DFT results

intermetallic PtCu3Be4 [No. 139]; DFT-r2SCAN; shear modulus: 72 GPa; Young's modulus: 188 GPa
Sr3LaAgMn2O9 [P3]; r²SCAN+U; shear modulus: 60 GPa; Young's modulus: 154 GPa
Hf6ON2 [No. 162]; DFT-r2SCAN; shear modulus: 110 GPa; Young's modulus: 277 GPa
lead selenohypodiphosphate [No. 148]; DFT-r2SCAN; shear modulus: 6 GPa; Young's modulus: 16 GPa
barium niobium oxide BaNbO3 [No. 194]; r²SCAN+rVV10; shear modulus: 77 GPa; Young's modulus: 199 GPa
cesium sodium molybdenum oxide Cs3NaMo2O8 [No. 164]; r²SCAN+rVV10; shear modulus: 15 GPa; Young's modulus: 38 GPa
intermetallic LiAg11Au4 [No. 139]; DFT-r2SCAN; shear modulus: 28 GPa; Young's modulus: 77 GPa
Ca3Ga4Al7 [C2/m]; DFT-r2SCAN; shear modulus: 42 GPa; Young's modulus: 103 GPa
cesium calcium hydride Cs2CaH4 [No. 139]; DFT-r2SCAN; shear modulus: 11 GPa; Young's modulus: 26 GPa
BaCd2Zn2Se4S [No. 115]; r²SCAN+rVV10; shear modulus: 23 GPa; Young's modulus: 61 GPa
ThZr6Ni7In3PbBi3 [No. 146]; DFT-r2SCAN; shear modulus: 66 GPa; Young's modulus: 166 GPa
lutetium bismuth molybdenum oxide Lu3BiMo2O12 [No. 2]; r²SCAN+U; shear modulus: 53 GPa; Young's modulus: 138 GPa